DFT results

Crystal	Symmetry	System	Functional	Longest Co bond length in the first coordination shell [Å]	out-of-plane strain normal to (001) [%]
cobalt palladium silicide CoPdSi<sub>2</sub>	P2<sub>1</sub>	+1.6% biaxial strain in the (001) plane	DFT (PBE)	2.941	-1.896